Simulation summary

r2SCAN run on orthorhombic AgCu₂Pd₆ (Fmmm) finished: EFG Vzz (Cu) = -0.77 ×10²¹ V/m², copper electric field gradient (EFG) asymmetry parameter = 0.26, magnitude of e²qQ/h at the Cu site = 4.09 MHz, maximum copper nuclear quadrupole resonance (NQR) frequency = 2.07 MHz, EFG Vzz (Ag) = -1.91 ×10²¹ V/m², silver electric field gradient (EFG) asymmetry parameter = 0.59
r2SCAN+rVV10 run on orthorhombic Br₂Rb₅Sb₂ (Cmce) finished: EFG Vzz (Sb) = -29.3 ×10²¹ V/m², antimony electric field gradient (EFG) asymmetry parameter = 0.92, magnitude of e²qQ/h at the Sb site = 384 MHz, maximum antimony nuclear quadrupole resonance (NQR) frequency = 103 MHz, EFG Vzz (Br) = 0.57 ×10²¹ V/m², bromine electric field gradient (EFG) asymmetry parameter = 0.47
r2SCAN+rVV10 run on monoclinic Rb₂Se₃V (C2/m) finished: EFG Vzz (V) = 5.30 ×10²¹ V/m², vanadium electric field gradient (EFG) asymmetry parameter = 0.65, magnitude of e²qQ/h at the V site = 6.66 MHz, maximum vanadium nuclear quadrupole resonance (NQR) frequency = 1.37 MHz
r2SCAN+rVV10 run on orthorhombic GaSr₃Zn (Cmcm) finished: EFG Vzz (Zn) = -0.37 ×10²¹ V/m², zinc electric field gradient (EFG) asymmetry parameter = 0.10, magnitude of e²qQ/h at the Zn site = 1.08 MHz, maximum zinc nuclear quadrupole resonance (NQR) frequency = 0.324 MHz, EFG Vzz (Ga) = 0.99 ×10²¹ V/m², gallium electric field gradient (EFG) asymmetry parameter = 0.39